First-principles data

Within AM05, Ca2MgS3 [P-3m1] is found to have a calculated minimum direct band gap of 3.265 eV.
PdNiPt8 [P4/m] ((001) plane strained biaxially by +1.6%) was studied in HSEsol, where its calculated bandgap equals 0.00 eV.